DFT results

Compound & System & Functional & Remark & Result \\
\hline
regular Hf-O bond near the a-HfO2/a-In2O3 interface & 2.0 Å into the amorphous HfO2 from interface 1, total charge 0, reaction: among the atoms of Hf-O + HF, a step that breaks In-O, In-O, In-O, In-O, In-O, Hf-O, Hf-O, Hf-F, Hf-O, Hf-O and Hf-F and forms In-O, In-O, In-O, In-O, Hf-O, Hf-O, Hf-F, Hf-F, Hf-O and Hf-O & HISS & one path at one site in one model; may include a change elsewhere in the stack; not checked against measurements & energy change from the isolated neutral site and gaseous HF to the initial state -1.16 eV; final-state energy, EFS, with the bare neutral site and HF in the gas phase as the energy zero -0.49 eV \\
a regular Si-Si bond near the interface of Si4O5N2 on Si(001) & 1.0 Å into the Si from interface 1, total charge 0, reaction: Si-Si + HF → Si-F + H-Si & HISS & one path at one site in one model; not checked against measurements & energy change from the isolated neutral site and gaseous HF to the initial state -0.09 eV; transition-state energy relative to the isolated neutral site and gas-phase HF 1.49 eV; final-state energy, EFS, with the bare neutral site and HF in the gas phase as the energy zero -0.63 eV \\
a regular Ge-Ge bond near the interface of GeO2 on Ge(001) & 1.1 Å into the Ge from interface 1, total charge 0, reaction: Ge-Ge + HF → Ge-F + H-Ge & RPBE & one path at one site in one model; not checked against measurements & energy change from the isolated neutral site and gaseous HF to the initial state 0.21 eV; final-state energy, EFS, with the bare neutral site and HF in the gas phase as the energy zero 1.66 eV \\
regular Zn-O bond near the a-HfO2/a-InGaZn4O7 interface & 0.2 Å into the amorphous HfO2 from interface 1, total charge 0, reaction: among the atoms of Zn-O + HF, a step that breaks Zn-O, Zn-O, Hf-O, Hf-F, Hf-O, Hf-O, Hf-F, Hf-O and O-H and forms Ga-O, Hf-O, Hf-O, Hf-O, Hf-F, Hf-F and O-H & HISS & one path at one site in one model; not checked against measurements & energy change from the isolated neutral site and gaseous HF to the initial state -1.09 eV; final-state energy, EFS, with the bare neutral site and HF in the gas phase as the energy zero -0.83 eV \\